vdW-DF-C09 predicts that ScIBr (P2₁/m) has a computed E_gap of 0.00 eV. LDA gives K3BP2 (C2/c) a computed E_gap of 1.44 eV. HSE06 gives BaIrGa₂(101̄0) surface (R3̄m) (12.3 Å thick film) a computed E_gap of 0.00 eV. PBEsol gives the (10-10) surface of La2Zn3Al6 (P-62m) (6.7 Å film) a computed E_gap of 0.00 eV.